First-principles data

With r2SCAN on HSE06 geometries, we obtain for Au at the Al position (Au_Al) in 2H-AlN (charge +2, spin 1, about C3v symmetry, nucleus: Al with 4 N at 1.87 to 1.96 Å, 3.11 Å from the atom with the most spin, mean of 3 alike) a quadrupole coupling constant CQ(²⁷Al) of 5.85 MHz and a spin density integrated over the atom's Voronoi cell of 0.003 electrons.